With HISS, we obtain for ordered PbS$_{0.5}$Te$_{0.5}$ (11-20) [#160] (12.8 Å slab) an ionization potential of 5.14 eV.

Calculations on Cr substituting for Ru in RuO2 [Pa-3] (1 in 8) with WC yield a density of states within about 0.4 eV of the Fermi level of 0.566 states/eV per atom, a spin polarisation near the Fermi level of -3.46 %, a net spin moment of the cell of 1.949 μB and a largest spin moment on one atom of 2.293 μB.